Computed values

compound & space group & case & functional & remark & result \\
\hline
Hf5Ti2C3N4 & R3m & - & PET-OMAD-S (machine-learned potential) & - & single-crystal elastic constant C44 188.8 GPa; isotropic Poisson ratio (VRH) 0.225 \\
trigonal VWTa2S8 & P3m1 & P substitutional on S (site 6 of 8), 1/24 substitution & HSE06+D3(BJ) & doubtful: the cells may be in different spin or electronic states, so their differences needn't come from the stated change & density of states within about 0.4 eV of the Fermi energy 0.275 states/eV per atom; spin polarization near the Fermi level -6.17 %; M_tot per cell 5.981 Bohr magnetons \\
orthorhombic SnHgEuS4 & Ama2 & neutral vacant Eu site, 28-atom supercell, referenced to the pure elements & HSE06 & doubtful: it includes the strain energy of another functional's geometry & E_form 6.30 eV \\
orthorhombic GaCu2Y2 & Immm & - & r²SCAN+SOC & doubtful: it includes the strain energy of another functional's geometry & formation enthalpy -0.43 eV/atom \\
monoclinic Mo2SiGe3 & Cm & - & PBEsol & without LO-TO splitting & maximum zone-center phonon frequency (no LO-TO splitting) 347 cm⁻¹ \\
cubic Mo3W & Fm-3m & - & r²SCAN+SOC & - & theoretical E_LUMO − E_HOMO 0.000 eV \\
MgY8S4 & I4/m & (101) surface, 3.7 Å film & LDA & doubtful: it includes the strain energy of another functional's geometry & surface energy per unit area 1.43 J/m^2 \\
tetragonal Al6Ta & I4/mmm & - & MACE-MPA-0 (machine-learned potential) & - & volume 16.5 A^3/atom \\
tetragonal GaPt6Ti & P4/mmm & neutral interstitial N atom, 32-atom supercell & r2SCAN & - & density of states within about 0.4 eV of the Fermi energy 0.481 states/eV per atom \\
SrLaAuSTe2 & Cmcm & (010) surface, 14.4 Å film & r2SCAN & - & surface energy per unit area 0.57 J/m^2 \\
Ti6PdBi & Pm-3 & Ge substituting for Bi, 1 in 4 & r2SCAN & - & ΔE_sub -1.30 eV \\
PdAu4Al & Amm2 & (010) surface, 4.0 Å film & LDA & doubtful & density of states within about 0.2 eV of the Fermi energy 0.442 states/eV per atom \\
orthorhombic Ga3InPAs3 & Amm2 & Si substitutional on Ga (next to 2 As and 2 P), 1/12 substitution & HSE06 & - & theoretical maximum gap around the Fermi energy 0.592 eV; theoretical E_LUMO − E_HOMO 0.000 eV \\
SiSe2 & P-4m2 & sheet, 1 layer & LDA & - & electron affinity χ 3.62 eV \\
orthorhombic MoVB2 & Pmc2_1 & - & PBEsol & - & v_L (polycrystal) 8.986 km s⁻¹; polycrystalline transverse sound velocity 5.367 km s⁻¹; θ_D^el 833.6 K \\
Sc2Te3 & C2/m & - & r2SCAN & - & lattice parameter a 7.173 Å; lattice parameter b 12.42 Å; lattice parameter c 7.213 Å \\